Crystal	Method	Result
Ti(CH3C(CH2)CH3)(N(CH3)2)2Cl adsorbed on Al-terminated Al3Ti(110)	rev-vdW-DF2	shortest adsorbate-surface Ti-Ti bond length 2.79 angstrom; minimum bond length from adsorbed-species titanium to surface aluminum 2.79 angstrom; minimum bond length from adsorbed-species carbon to surface aluminum 2.09 angstrom; minimum bond length from adsorbed-species nitrogen to surface aluminum 1.96 angstrom; minimum bond length from adsorbed-species chlorine to surface aluminum 2.44 angstrom; intramolecular Ti–C bond length of the adsorbed species 2.23 angstrom
Ti(CH3CH(CH3)O)(CH3C(CH3)O) adsorbed on Al-terminated γ-TiAl(110)	rev-vdW-DF2	shortest adsorbate-surface Ti-Ti bond length 2.57 angstrom; minimum bond length from adsorbed-species titanium to surface aluminum 2.72 angstrom; minimum bond length from adsorbed-species oxygen to surface aluminum 1.89 angstrom; minimum bond length from adsorbed-species carbon to surface aluminum 2.31 angstrom; maximum C-C bond length within the adsorbate 1.53 angstrom; intramolecular Ti–O bond length of the adsorbed species 1.99 angstrom